HSE06 run on baddeleyite (zirconium(IV) oxide), F in an interstitial position (F(i)), spin-polarized, total moment 2 μB at charge state +1 and 1 μB at charge state 0, not the lowest-energy structure but a metastable one at charge state +1 (remark: the same atoms are lower as another defect; the host itself traps this carrier about as well) finished: E(+1/0) - E_VBM = 0.27 eV, E_CBM - E(+1/0) = 5.02 eV
HISS run on monoclinic hafnium(IV) oxide [P21/c], substitutional Sn impurity at the Hf site (Sn(Hf)), N↑ − N↓ equivalent to 1 μB at q = +1 and 0 μB at q = 0 (remark: the host itself traps this carrier about as well; this method missed its lab check) finished: E(+1/0) - E_VBM = 0.67 eV, E_CBM - E(+1/0) = 5.91 eV
HSE06 run on hafnium zirconate [Pc], Al–vacancy complex (Al(Zr)–V(O)), alloy with ordered site occupancies, energetically preferred defect structure taken separately for each charge (remark: not checked against measurements) finished: E(0/-1) - E_VBM = 4.37 eV, d(ET − EV)/dp, 0/-1 level = 6 meV/GPa, pressure derivative of the (0/-1) level depth below the conduction-band minimum = 5 meV/GPa
r²SCAN+rVV10 run on W-for-Zr substitution in a freestanding 1T-phase ZrSe2 monolayer (remark: such values missed their lab check) finished: E(+2/+1) - E_VBM = -0.16 eV, E_CBM - E(+2/+1) = 1.00 eV, ε(+2/+1) vs. vacuum = -6.15 eV, E(+1/0) - E_VBM = 0.16 eV, E_CBM - E(+1/0) = 0.68 eV, ε(+1/0) vs. vacuum = -5.83 eV
r²SCAN run on wurtzite gallium mononitride [P63mc], N monovacancy (V(N)), charge-state-specific ground-state geometry (remark: one charge would lose its carrier to a band; not checked against measurements) finished: E(+1/0) - E_VBM = 2.47 eV, d(ET − EV)/dp, +1/0 level = -5 meV/GPa, pressure derivative of the (+1/0) level depth below the conduction-band minimum = 41 meV/GPa
HSE06 run on Al7N8Sc [Cm], substitutional C impurity at the Al site (C(Al)), ordered-alloy cell, site 2a, N coordination number 4, mean interatomic distance to these N atoms 1.91 Å (remark: a charge may not be stable; the host's gap may be too narrow; this method missed its lab check) finished: E(-1/-2) - E_VBM = 5.01 eV, E_CBM - E(-1/-2) = 0.37 eV, E(-2/-3) - E_VBM = 5.19 eV, E_CBM - E(-2/-3) = 0.18 eV
HSE06 run on BN [F-43m], vanadium (V, which isn't a vacancy) on B's site, in its lowest form at each charge (remark: not checked against measurements) finished: E(+1/0) - E_VBM = 1.92 eV, d(ET − EV)/dp, +1/0 level = 5 meV/GPa, pressure derivative of the (+1/0) level depth below the conduction-band minimum = -1 meV/GPa
r²SCAN+rVV10 with spin–orbit coupling run on interstitial H inside the layer in free-standing monolayer 2H-MoSe2 (remark: such values missed their lab check) finished: E(+1/0) - E_VBM = 0.95 eV, E_CBM - E(+1/0) = 0.51 eV, ε(+1/0) vs. vacuum = -4.53 eV, E(0/-1) - E_VBM = 1.69 eV, E_CBM - E(0/-1) = -0.23 eV, ε(0/-1) vs. vacuum = -3.79 eV